Simulation summary

Crystal	Space group	Case	Method	Result	experiment
Sr11CdV24O72	Pm	-	DFT-r2SCAN	density ρ 4.29 g/cc; energy relative to the most stable decomposition products 5 meV atom⁻¹; atomisation energy per atom 5.90 eV/atom	-
BaPt2	Fd-3m	-	DFT-r2SCAN	density ρ 13.74 g/cc; energy relative to the most stable decomposition products -44 meV atom⁻¹; atomisation energy per atom 5.33 eV/atom; DOS at E_F 0.46 per eV per atom	-
CdC₆H₆O₆N₂·5H₂O	C2/c	-	r2SCAN+rVV10	density ρ 2.18 g/cc; energy relative to the most stable decomposition products 83 meV atom⁻¹; atomisation energy per atom 4.37 eV/atom	-
hexagonal delafossite ScCuO₂	-	-	DFT-PBEsol	density ρ 4.65 g/cc	-
ScCaSb	I4/mmm	-	r2SCAN+rVV10	density ρ 4.19 g/cc; energy relative to the most stable decomposition products -4 meV atom⁻¹; atomisation energy per atom 4.07 eV/atom; DOS at E_F 0.48 per eV per atom	-
KSn(SO4)F	P-1	-	r2SCAN+rVV10	density ρ 3.58 g/cc; energy relative to the most stable decomposition products 71 meV atom⁻¹; atomisation energy per atom 4.39 eV/atom	-
CeHf7O16	Fm-3m	-	r2SCAN0	density ρ 10.41 g/cc; energy relative to the most stable decomposition products 84 meV atom⁻¹	-
Bi₂La₃Te	Immm	-	r2SCAN+rVV10	density ρ 7.49 g/cc; energy relative to the most stable decomposition products -1 meV atom⁻¹; atomisation energy per atom 4.87 eV/atom; DOS at E_F 0.37 per eV per atom	-
Sr₆Si₂O	P2₁/c	-	DFT-r2SCAN	density ρ 3.50 g/cc; energy relative to the most stable decomposition products 72 meV atom⁻¹; atomisation energy per atom 3.46 eV/atom	-
ordered GeTe₀.₂₅Se₀.₇₅	P3m1	-	r2SCAN+rVV10	density ρ 5.46 g/cc; energy relative to the most stable decomposition products 14 meV atom⁻¹; atomisation energy per atom 3.54 eV/atom; DOS at E_F 0.04 per eV per atom	-
enargite-type Cu₃PSe₄	-	-	r2SCAN+rVV10	density ρ 5.55 g/cc; energy relative to the most stable decomposition products -20 meV atom⁻¹; atomisation energy per atom 3.54 eV/atom	-
Bi₃CuLa₅	P6₃/mcm	-	r2SCAN+rVV10	density ρ 8.22 g/cc; atomisation energy per atom 4.56 eV/atom; DOS at E_F 0.79 per eV per atom	-
CuNiUSi₂	I4̄m2	-	DFT-r2SCAN	density ρ 9.02 g/cc; energy relative to the most stable decomposition products 20 meV atom⁻¹; atomisation energy per atom 5.22 eV/atom; DOS at E_F 0.77 per eV per atom	-
Ga₂BaB₂O₇	Cmcm	-	DFT-r2SCAN	density ρ 4.59 g/cc; energy relative to the most stable decomposition products -7 meV atom⁻¹; atomisation energy per atom 5.90 eV/atom	-
Al₂AgAsSe₂	I4̄m2	-	r2SCAN+rVV10	density ρ 4.59 g/cc; energy relative to the most stable decomposition products 36 meV atom⁻¹; atomisation energy per atom 3.84 eV/atom	-
Y₃LaS₆	P2₁/m	-	DFT-r2SCAN	density ρ 4.12 g/cc; energy relative to the most stable decomposition products -11 meV atom⁻¹; atomisation energy per atom 5.86 eV/atom	-
In₄HgTe₃	P2/c	-	r2SCAN+rVV10	density ρ 7.37 g/cc; energy relative to the most stable decomposition products 42 meV atom⁻¹; atomisation energy per atom 2.63 eV/atom; DOS at E_F 0.31 per eV per atom	-
Ga₂Sr₃O₆	I4/mmm	-	DFT-r2SCAN	density ρ 5.53 g/cc; energy relative to the most stable decomposition products 16 meV atom⁻¹; atomisation energy per atom 5.20 eV/atom	-
Pt₃Li	Pm3̄m	-	DFT-r2SCAN	density ρ 17.23 g/cc; energy relative to the most stable decomposition products 15 meV atom⁻¹; atomisation energy per atom 5.11 eV/atom; DOS at E_F 0.52 per eV per atom	-
Hf(CN2)2	Pbcn	-	DFT-r2SCAN	density ρ 3.80 g/cc; energy relative to the most stable decomposition products 25 meV atom⁻¹; atomisation energy per atom 6.45 eV/atom	-
Al₃Fe	P4₂/mnm	-	DFT-r2SCAN	density ρ 3.73 g/cc; energy relative to the most stable decomposition products 19 meV atom⁻¹; atomisation energy per atom 4.07 eV/atom	Al3Fe (monoclinic, C2/m): density = 3.95 g/cm³
AlMnCo₂	Fm3̄m	-	DFT-r2SCAN	density ρ 7.33 g/cc; energy relative to the most stable decomposition products 7 meV atom⁻¹; atomisation energy per atom 4.41 eV/atom; DOS at E_F 0.41 per eV per atom	-
HgAs2	P-3m1	no spin	r2SCAN+rVV10	density ρ 7.22 g/cc; atomisation energy per atom 2.25 eV/atom	-
BaCaZr2O6	Imm2	-	DFT-r2SCAN	density ρ 5.42 g/cc; energy relative to the most stable decomposition products 44 meV atom⁻¹; atomisation energy per atom 6.81 eV/atom	-
CrK₂RbO₄	Fmm2	-	r2SCAN+U	density ρ 3.17 g/cc; energy relative to the most stable decomposition products 38 meV atom⁻¹	-
MgSc₃C₄	Immm	-	DFT-r2SCAN	density ρ 3.03 g/cc; energy relative to the most stable decomposition products 473 meV atom⁻¹; atomisation energy per atom 5.54 eV/atom; DOS at E_F 0.34 per eV per atom	-
Co₈Fe	I4/mmm	-	DFT-r2SCAN	density ρ 8.88 g/cc; energy relative to the most stable decomposition products 44 meV atom⁻¹; atomisation energy per atom 4.73 eV/atom; DOS at E_F 0.72 per eV per atom	-
LiMgPdSb	F-43m	-	DFT-r2SCAN	density ρ 6.06 g/cc; energy relative to the most stable decomposition products 215 meV atom⁻¹; atomisation energy per atom 2.97 eV/atom; DOS at E_F 0.30 per eV per atom	-
Nd4Ti3SnO14	R-3m	-	DFT-r2SCAN	density ρ 6.28 g/cc; energy relative to the most stable decomposition products 38 meV atom⁻¹	-
Al₁₅RuC₈	P3m1	-	DFT-r2SCAN	density ρ 3.20 g/cc; energy relative to the most stable decomposition products 322 meV atom⁻¹; atomisation energy per atom 5.00 eV/atom; DOS at E_F 0.20 per eV per atom	-
Cu2HfSe3	C2/m	-	DFT-r2SCAN	density ρ 7.21 g/cc; energy relative to the most stable decomposition products -2 meV atom⁻¹; atomisation energy per atom 4.50 eV/atom	-
Sn₄PbCa₇Se₁₆	C2/m	-	HSEsol	density ρ 4.65 g/cc; energy relative to the most stable decomposition products 49 meV atom⁻¹	-